compound & symmetry & case & theory & remark & result & measured \\
\hline
cubic CsSnBr$_3$ & Pm$\bar{3}$m & - & DFT-PBE & - & ΔH$_f$ -1.3 eV atom⁻¹ & - \\
WMoSe4 & P-6m2 & - & PET-OMAD-S+D3(BJ) (machine-learned potential) & - & ΔH$_f$ -0.6 eV atom⁻¹ & - \\
InSbSe2Te & - & sheet, two layers, parallel, Te over In & DFT-r2SCAN & doubtful & E$_{vac}$ − E$_{CBM}$ 5.8 eV & - \\
FeCoNi & I4mm & - & r2SCAN+rVV10 & - & DOS near E$_F$ (about ±0.4 eV) 0.782 states/eV per atom; spin polarization ratio near the Fermi energy -64.97 %; largest local magnetic moment (spin contribution) 2.823 μ_B & - \\
half-Heusler MnCoSb & F-43m & - & DFT-PBE & - & atomic volume 16 A^3/atom & - \\
SiSSe & - & 2D sheet, parallel bilayer, Se-on-S stacking & PBE+D3(BJ) & - & unit cell dimension a 3.370 Å; average nearest-neighbor distance 2.372 Å; thickness t measured between outermost atomic centres 9.262 Å; interlayer separation d (center to center) 6.499 Å & - \\
MoTe2 & - & sheet, two layers, turned 180°, Te over Mo & optB86b-vdW & - & calculated direct band gap 1.058 eV & - \\
MnCrN$_2$F$_2$ & Cmm2 & superlattice, 2/2 stacking & DFT-PBEsol & - & DOS near E$_F$ (about ±0.4 eV) 0.298 states/eV per atom; spin polarization ratio near the Fermi energy 70.22 %; largest local magnetic moment (spin contribution) 2.987 μ_B & - \\
ordered ZnTe$_{0.5}$S$_{0.5}$ & Cm & - & DFT (LDA) & - & calculated band gap E$_g$ 0.9 eV & ZnTe0.5S0.5 (alloy): band gap = 2.36 eV \\
TiW$_2$VC$_2$ & Pm & - & PET-MAD-S 1.6 (machine-learned potential) & - & ΔH$_f$ -0.4 eV atom⁻¹ & - \\
CoPd & P$\bar{3}$m1 & superlattice, 3/3 stacking & DFT-PBE & - & DOS near E$_F$ (about ±0.4 eV) 1.277 states/eV per atom; spin polarization ratio near the Fermi energy -53.12 %; largest local magnetic moment (spin contribution) 1.861 μ_B; direction-averaged Drude plasma frequency 5.763 eV; unscreened plasma energy in the basal plane 6.210 eV; free-carrier plasma energy in the c direction 4.744 eV & CoPd (phase not stated): ordered moment = 1.97 μB (for Co, neutron diffraction) \\
ordered NiSe$_{0.5}$S$_{0.5}$ & P$\bar{3}$m1 & superlattice, 2/2 stacking & DFT-PBE & - & atomic volume 14 A^3/atom & - \\
ScGaO$_3$ & R3c & - & revPBE & doubtful: it includes the strain energy of another functional's geometry & ΔH$_f$ -2.5 eV atom⁻¹ & - \\
InGaSeTe & - & sheet, two layers, parallel, Se over a hollow & r2SCAN+rVV10 & - & calculated band gap E$_g$ 1.3 eV & - \\
Mg$_2$LiAu & P$\bar{3}$m1 & superlattice, 3/3 stacking & DFT-PBEsol & - & DOS near E$_F$ (about ±0.4 eV) 0.314 states/eV per atom & - \\
AgNbO3 & R-3c & - & MACE-MPA-0 (machine-learned potential) & - & ΔH$_f$ -1.9 eV atom⁻¹ & - \\